First-principles data

Task: estimate the r²SCAN result for KAu3Te4 in Pm-3n.
Answer: crystal density 7.87 g/cm3, formation energy ΔEcp relative to the most competing phases 178 meV atom⁻¹, cohesive energy Ec 2.71 eV atom⁻¹ and DOS(EF) 0.39 per eV per atom

Task: estimate the r²SCAN+rVV10 result for Sc3AsSe3 in #214.
Answer: E_f -1.9 eV atom⁻¹

Task: estimate the r²SCAN result for double perovskite strontium aluminum tantalate.
Answer: clamped-ion permittivity ε∞ computed with the r2SCAN functional 4.02

Q: What does r²SCAN give for Ce2Ta2C3 in #166?
A: The shear modulus μ is 45 GPa and the Young's modulus E is 119 GPa.